Computed values

According to r²SCAN, an O atom (bonded to 2 In and 2 Ga; to 2 In and 1 Ga without the defect; 3.99 Å from the defect) at an O vacancy holding two H (charge +2; as one H on metal and a hydroxyl; the missing O was bonded to 1 In and 2 Ga; nearest metals Ga at 1.8 Å, In at 2.1 Å, Ga at 2.2 Å, In at 3.3 Å and Ga at 3.6 Å) in amorphous In-Ga oxide (In:Ga = 1:2) (remark: not checked against measurements; a learned potential made the glass; the structure isn't a minimum in HSE06; without the cell's charged background, about 0.2 eV higher per unit of positive charge; with the core hole its sign may differ) has an initial-state O 1s core-level shift (CLS) from the mean O binding energy in the defect-free film of -0.13 eV and an initial-state O 1s core-level shift (CLS) from the same atom's binding energy in the pristine structure of 0.99 eV.